Computed values

- Si3C2Ge [I-4m2], -1.5% biaxial strain in the (100) plane: DFT (PBEsol) theoretical Eg 0.00 eV